First-principles data

Crystal, Space group, System, Method, Remark, Result
GdFe2B2, I4/mmm, "neutral gadolinium-on-iron antisite defect (GdFe), 25-atom cell", r²SCAN, -, density of states within about 0.4 eV of the Fermi level 0.586 states/eV per atom; spin polarisation near the Fermi level -28.22 %; net spin moment of the cell 55.44 μB; largest spin moment on one atom 6.858 μB
ZrIr2Ni, P4/mmm, -, GGA-PBEsol, -, elastic constant C33 370.6 GPa; elastic constant C44 159.3 GPa; Poisson's ratio (Hill average) 0.281
Co4CuSe8, F-43m, "(001) slab, 9.8 Å film", GGA-PBEsol, -, surface energy 0.45 J/m2
Hf2ZrNi, P4/mmm, "tantalum-on-hafnium substitution (TaHf), 1 in 16", r²SCAN, -, lattice constant a 3.178 Å; lattice constant c 7.503 Å; change in volume per atom -0.572 %
Ti3Pd2, P4/mmm, "(101) slab, 11.2 Å film", GGA-PBEsol, -, net magnetic moment 0.16 μB/atom
AgTl3Te2, P2_1/c, "(100) slab, 9.9 Å film", TM, -, electron affinity 3.59 eV
AlSiO3, P-31m, "(10-10) slab, 12.3 Å film", GGA-PBEsol, -, ionization energy 5.90 eV
Ni7Si, Fm-3m, "neutral silicon vacancy (VSi), 32-atom cell, Ni-rich", GGA-PBEsol, -, formation energy 1.71 eV
CaMg5Sc4, P4/mmm, "neutral magnesium vacancy (VMg) (site 3 of 3), 40-atom cell", HSE, -, density of states within about 0.4 eV of the Fermi level 0.787 states/eV per atom
Ge2Sb4STe7, Cm, "neutral sulfur-on-germanium antisite defect (SGe) (6-fold site), 42-atom cell, from the pure elements", PET-MAD-S 1.6 (machine-learned potential), doubtful: it includes the strain energy of another functional's geometry, formation energy 0.94 eV
MgLaCuGa2, I-4m2, "(100) surface, 6.4 Å film", HSE, -, computed band gap 0.00 eV
Li2MgZrSe4, P2/m, -, PET-MAD-S 1.6 (machine-learned potential), -, bulk modulus 47 GPa
Ba2SnBi2, C2/m, -, GAM, -, formation energy -0.41 eV/atom
RuIr5, Cmmm, -, r²SCAN, -, lattice constant a 3.832 Å; lattice constant b 11.50 Å; lattice constant c 3.833 Å; density 20.88 g/cm³; mean distance to the nearest neighbour 2.696 Å; shortest distance between two atoms 2.691 Å
Ag2In2Sn, P4/mbm, "(101) slab, 7.6 Å film", r²SCAN, -, surface energy 0.41 J/m2
AgCu2SbTe4, I-42m, "neutral antimony vacancy (VSb), 40-atom cell, from the pure elements", LDA, doubtful: it includes the strain energy of another functional's geometry, formation energy 1.86 eV
Bi2SnO5, Cmc2_1, -, GGA-PBEsol, -, formation energy -1.39 eV/atom
Sc2SiS, R-3m, "(11-20) slab, 7.4 Å film", r²SCAN, -, work function 4.01 eV
Y3AuAl3Si2, P31m, "neutral Au-on-Y antisite, 54-atom cell, from the pure elements", rev-vdW-DF2, doubtful: it includes the strain energy of another functional's geometry, formation energy 2.04 eV
FrLuSe2, R-3m, "(11-20) slab, 4.1 Å film", r²SCAN, -, surface energy 0.30 J/m2
HfNbCuSi2, C2/m, "tantalum-on-niobium substitution (TaNb), 1 in 6", GGA-PBEsol, -, density of states within about 0.4 eV of the Fermi level 0.283 states/eV per atom
indium(III) arsenide, P4_2/mnm, "neutral indium vacancy (VIn), 32-atom cell, In-rich", GGA-PBEsol, doubtful, formation energy 3.28 eV
copper(II) sulfate, P2_1/m, "freestanding sheet, 1 layer", optB86b-vdW+SOC, not the ground state, net magnetic moment 0.17 μB/atom
Fe3Co7Pd2, Pmmm, "neutral Pd-on-Fe antisite (next to 8 Co and 4 Fe), 36-atom cell", GGA-PBEsol, -, density of states within about 0.4 eV of the Fermi level 0.971 states/eV per atom; spin polarisation near the Fermi level -55.21 %; net spin moment of the cell 59.07 μB; largest spin moment on one atom 2.814 μB
Ag2Ga2Se3Te, C2, "tin-on-gallium substitution (SnGa), 1 in 8", WC, doubtful: it includes the strain energy of another functional's geometry, substitution energy 1.10 eV
Ba4Zn2AgAl, Pmm2, -, PET-OMat-S (machine-learned potential), -, formation energy -0.18 eV/atom
rock-salt magnesium selenide, Fm-3m, "tin-on-selenium substitution (SnSe), 1 in 27", GGA-PBEsol, doubtful, substitution energy 4.52 eV
Ruddlesden-Popper Ba2ZrO4, I4/mmm, "Au substituting for Zr, 1 in 5", HSE, doubtful, computed widest gap near the Fermi level 1.990 eV
Y5SbBi4, Immm, -, SevenNet-l3i5 (machine-learned potential), -, bulk modulus 55 GPa
Mg6ZnGa, Amm2, "cadmium-on-gallium substitution (CdGa), 1 in 8", HSE, doubtful, substitution energy -0.10 eV
BaMgSeSO8, R3, -, MACE-MPA-0 (machine-learned potential), -, bulk modulus 47 GPa
TaMoAs2, P-3m1, "(10-10) surface, 11.5 Å film", GGA-PBEsol, -, surface energy 1.59 J/m2